Calculations on MnCoNi4Al4 in P4mm with SevenNet-0 (machine-learned potential) yield a softest optical mode frequency at q = 0 (negative if unstable) of 68.23 cm⁻¹.